Formula & Symmetry & Case & Method & Remark & Result \\
\hline
cubic Cr$_2$GaSe$_4$ & Fd-3m & - & MS-PBEl & - & DOS near E$_F$ (about ±0.4 eV) 0.321 states/eV per atom; near-E$_F$ spin polarization 26.11 %; highest spin magnetic moment among all atomic sites 3.153 Bohr magnetons \\
orthorhombic Au$_3$Zn$_{13}$ & Amm2 & - & r²SCAN & - & a-axis lattice constant 7.756 Å; lattice constant b 7.753 Å; lattice parameter c 7.871 Å \\
TiRh3 & Pm-3m & (111) surface, 8.8 Å film & PBEsol & - & surface energy per unit area 2.5 J m⁻² \\
LaIrSbO6 & P312 & neutral F interstitial, 27-atom cell, from the pure elements & r²SCAN-L & doubtful: it includes the strain energy of another functional's geometry & energy of formation -1.5 eV \\
Ti6SnSb2 & - & (10-10) film, about 12 Å thick (on the ordered crystal's own axes), with Zr for the outermost Ti & PBEsol & doubtful: the cells may be in different spin or electronic states, so their differences needn't come from the stated change & DOS near E$_F$ (about ±0.2 eV) 0.872 states/eV per atom \\
Sr2AgCu3Sb4 & P-4m2 & neutral Cu vacancy (4-fold site), 30-atom cell, from the pure elements & optB88-vdW & doubtful: it includes the strain energy of another functional's geometry & energy of formation 0.1 eV \\
rhombohedral Ca$_2$RhAl$_3$ & R-3m & neutral antisite Ca on the Al sublattice, 24-site supercell & mBEEF & - & DOS near E$_F$ (about ±0.4 eV) 0.484 states/eV per atom \\
monoclinic CoTeI & C2/m & free-standing 2D crystal, number of layers: 1 & HSEsol & - & IP 5.4 eV \\
rhombohedral Y$_2$MnZrS$_6$ & R3 & - & HSE06 & - & calculated largest spacing between adjacent energy levels near the Fermi level 2.546 eV; calculated ε(lowest unoccupied) − ε(highest occupied) 2.546 eV; highest spin magnetic moment among all atomic sites 4.499 Bohr magnetons \\
orthorhombic Y$_3$Si & Pnma & neutral Y-site vacancy (14-fold site), 32-site supercell & r²SCAN & - & DOS near E$_F$ (about ±0.4 eV) 1.141 states/eV per atom \\
trigonal La$_3$Pd$_2$NiSn$_3$ & P31m & substitutional Al impurity at the Sn site, 1 of 9 replaced & r²SCAN & - & DOS near E$_F$ (about ±0.4 eV) 0.364 states/eV per atom \\
trigonal Rb$_2$NaRhBr$_6$ & P-3m1 & (10-10) surface, t$_{film}$ = 12.7 Å & HSE06 & - & E$_{vac}$ − E$_{CBM}$ 3.2 eV \\
tetragonal Ta$_6$VMo$_5$C$_2$N$_6$ & P4mm & middle dopant–dopant configuration & PET-OMAD-S (machine-learned potential) & - & defect pairing energy (negative when pairing is favourable) -0.026 eV \\
TiWO3 & C2/m & (001) surface, 13.3 Å film & r²SCAN+D3(BJ) & - & surface energy per unit area 1.4 J m⁻² \\
hexagonal tungsten disilicide & - & substitutional Au impurity at the Si site, 1 of 18 replaced & r²SCAN+rVV10 & doubtful: it includes the strain energy of another functional's geometry & energy of substitution 1.6 eV \\
orthorhombic ScTiNi & Pnma & (0 0 1) surface, t$_{film}$ = 7.3 Å & HSE06 & - & DOS near E$_F$ (about ±0.2 eV) 0.530 states/eV per atom \\